Au4AtCl3 (Cmm2) / r2SCAN shifted to the HSE06 gap + SOC / static index of refraction (electronic only) 2.50 / optical dielectric constant 6.27 / real part of the complex refractive index at 589 nm 2.75 / static electronic birefringence 0.131 / Δn(589 nm) 0.205 / photon energy hν at the 1 per micron onset of direct absorption 2.39 eV